{"formula": "ordered HfS1.25Te0.75", "sg": "Pm", "xc": "PBE+D3(BJ)", "mean atomic volume [Å^3/atom]": 24.6}
{"formula": "CdAl2SnO6", "sg": "P-3m1", "xc": "r2SCAN+D3(BJ)", "frequency of the lowest Γ-point optical mode (negative values denote imaginary frequencies) [cm⁻¹]": 56.83}
{"formula": "Sb10Te3", "sg": "R-3m", "case": "(0001)-plane biaxial strain: +3%", "xc": "GGA-PBEsol", "(0001) out-of-plane strain [%]": -3.167}
{"formula": "ordered InGa0.5Al0.5S3", "sg": "R3", "case": "at 2 gigapascals", "xc": "GGA-PBE", "volumetric change [%]": -2.503}
{"formula": "ordered Sn0.25Si0.75O2", "sg": "C2/m", "case": "(010)-plane biaxial strain: -2%", "xc": "HSE06@PBE", "theoretical direct band gap [eV]": 5.618}
{"formula": "cubic perovskite barium bismuth oxide", "xc": "RPBE", "D(E) averaged from about 0.2 eV below to about 0.2 eV above EF [states/eV per atom]": 0.183}
{"formula": "LuFeAl2O6", "sg": "R32", "xc": "r²SCAN", "remark": "not the ground state", "total magnetic moment per atom [Bohr magnetons per atom]": 0.50}
{"formula": "NbW2MoS8", "sg": "P-6m2", "xc": "GFN1-xTB (tight binding)", "bulk modulus K [GPa]": 58}
{"formula": "MgCu3O4", "sg": "Amm2", "case": "same cell size and shape as MgSn3O4", "xc": "revPBE", "D(E) averaged from about 0.2 eV below to about 0.2 eV above EF [states/eV per atom]": 0.318}
{"formula": "NaCl-type strontium sulphide", "xc": "GGA-PBEsol", "hole effective mass (harmonic mean over directions) [mₑ]": 0.503}
{"formula": "ordered PdGe0.25Si0.75", "sg": "Pm", "case": "same cell size and shape as Ni4GeSi3", "xc": "LAK", "D(E) averaged from about 0.2 eV below to about 0.2 eV above EF [states/eV per atom]": 0.172}
{"formula": "GaAl2N3", "sg": "Cm", "case": "+2% uniaxial deformation along [100]", "xc": "GGA-PBE", "length of lattice vector a [Å]": 11.81, "lattice parameter b [Å]": 3.146, "length of lattice vector c [Å]": 7.440, "ρ_calc [g/cm^3]": 4.123, "average nearest-neighbour interatomic distance [Å]": 1.917, "shortest Al nearest-neighbour distance [Å]": 1.902}